First-principles data

When MgSi16O32 (P2/m, #10) is calculated with r2SCAN meta-GGA, the Pugh's ratio B/G is 0.93, the longitudinal sound velocity vL is 4.92 km/s, the shear-wave speed cs is 3.27 km/s, the Debye sound velocity vD is 3.58 km/s, the Debye temperature is 415 K and the minimum lattice thermal conductivity is 0.97 W m⁻¹ K⁻¹.

We ran r2SCAN meta-GGA on NbFeGe (P4/nmm, #129) and found that its shortest Fe–Ge distance is 2.49 Å and its shortest Nb–Ge distance is 2.66 Å.